HSE06@PBE predicts that ZrC [P63mc] has a calculated minimum direct band gap of 1.377 eV. DFT (PBE) predicts that HfTiSi2C4 [P3m1] (+1.5% biaxial strain in the (0001) plane) has a V/N of 13 Å3/atom. DFT (PBE) predicts that Mn4NiZn5 [Cmmm] (+3% biaxial strain in the (001) plane) has a magnetization M of 1.1 μB per atom. rev-vdW-DF2 predicts that SnPbS2 [Pmn21] has an E_form of -0.6 eV atom⁻¹. PW91 gives NbAsP [Cm] (uniaxial [010] strain of -1.5%) a D(E) averaged from about 0.4 eV below to about 0.4 eV above E_F of 0.152 states/eV per atom. DFT-LDA gives MoCoAl10 [R-3] (+2.4% biaxial strain in the (0001) plane) a calculated electronic band gap of 0.0 eV. SevenNet-l3i5 (machine-learned potential) predicts that GeSiAs2O [Cc] has a V/N of 21 Å3/atom. AM05 gives Ba2PCl [R-3m] (+1.5% biaxial strain in the (10-10) plane) a calculated electronic band gap of 1.5 eV.